First-principles data

1. Hf2TiS6 [P-3m1]: PBE conduction-band effective mass 0.82 m0
2. PbFe2TiO6 [R3]: PBEsol (remark: doubtful) conduction-band effective mass 5.16 m0
3. Zn3MgO4 [Pmm2], +1.6% axial strain along [100] at fixed cross-section: r2SCAN conduction-band effective mass 0.24 m0
4. rutile GeO2 [P42/mnm], at a pressure of 4.5 GPa: RPBE+U conduction-band effective mass 0.21 m0
5. TiO2 [P3121]: rSCAN conduction-band effective mass 1.22 m0; vs lab value: TiO2 (anatase, I41/amd): electron mass = 1 m_e (approximate)
6. GaSc2Y3N6 [Cm]: PBEsol conduction-band effective mass 0.23 m0
7. AlIn3Cu4O8 [P2/m], at a pressure of 6 GPa: PBEsol conduction-band effective mass 0.51 m0
8. TaCs3O8 [I-42m], +3% equibiaxial strain in (110): LDA conduction-band effective mass 1.10 m0
9. AlInO3 [I4/mcm]: PBEsol conduction-band effective mass 0.22 m0
10. Ga3AlN4 [Cm], +2% biaxial strain in the (100) plane: PBE conduction-band effective mass 0.18 m0
11. AlScIn2O6 [I4/m], at a pressure of 4 GPa: r2SCAN conduction-band effective mass 0.22 m0
12. V2CuO6 [C2/m]: BLYP (remark: doubtful) conduction-band effective mass 5.21 m0
13. Sn2GeN4 [P21/m]: PBEsol conduction-band effective mass 0.13 m0
14. TiZrHf2O8 [Pm]: PBEsol conduction-band effective mass 2.95 m0
15. GaIn3Se3S [P3m1], +0.5% equibiaxial strain in (0001): PBE+D3(BJ) conduction-band effective mass 0.08 m0
16. Ge4SSe2Te [Pm]: LDA conduction-band effective mass 0.33 m0
17. AlOCl [Pmmn]: SCAN conduction-band effective mass 0.39 m0
18. ZrSiC2 [P63mc]: PBE conduction-band effective mass 0.24 m0
19. TiVO4 [P21/m], -4.5% biaxial strain in the (100) plane: PBE (remark: doubtful: the cell's symmetry or starting geometry may have kept it from a lower structure) conduction-band effective mass 1.27 m0
20. HgMg7S6Se2 [Cm]: LDA conduction-band effective mass 0.20 m0
21. Hf2CaPbO6 [I-42m]: optB86b-vdW (remark: doubtful) conduction-band effective mass 0.44 m0
22. GaBNAs [P-6m2]: PBE+D3(BJ) conduction-band effective mass 0.29 m0
23. MoSSe [P-6m2], -1.5% axial strain along [11-20] at fixed cross-section: optB88-vdW (remark: doubtful) conduction-band effective mass 0.55 m0
24. Cd3MgSe4 [Amm2], lattice fixed to that of MgCd3S4: WC conduction-band effective mass 0.11 m0